We ran hybrid DFT (HSE06) on Ga4InP3As2 [Imm2] and found that its density ρ is 4.761 g/cm3, its mean NN distance is 2.393 Å, its unit-cell parameter a is 3.969 Å, its b-axis length is 19.86 Å, its c-axis lattice parameter is 5.631 Å and its average distance from Ga to its 4 nearest neighbors is 2.412 Å.

When Co8Ru2ZrHf [P-4m2] is calculated with DFT (r2SCAN), the density ρ is 10.18 g/cm3, the mean NN distance is 2.509 Å, the average distance from Zr to its 16 nearest neighbors is 2.835 Å and the average distance from Hf to its 16 nearest neighbors is 2.823 Å.

When ZrHfBr4Cl2 [C2] is calculated with r²SCAN+D3(BJ), the density ρ is 4.690 g/cm3, the mean NN distance is 2.590 Å, the unit-cell parameter a is 6.703 Å, the b-axis length is 11.45 Å, the c-axis lattice parameter is 6.091 Å and the conventional unit cell angle β is 90.30 deg.

When CdZn2Be2SSe4 [Imm2] is calculated with hybrid DFT (HSE06), the density ρ is 4.840 g/cm3, the mean NN distance is 2.291 Å, the unit-cell parameter a is 3.876 Å, the b-axis length is 19.66 Å, the c-axis lattice parameter is 5.485 Å and the average distance from Cd to its 4 nearest neighbors is 2.565 Å.